Calculated properties

compound; symmetry; system; functional; mean distance from P to 3 Ge neighbours (for the defect's P, 64-site cell, one k-point) [Å]
diamond-cubic Ge; Fd-3m; vacancy complexed with a substitutional P atom, at the measured lattice, charge -3, C3v symmetry; RPBE; 2.395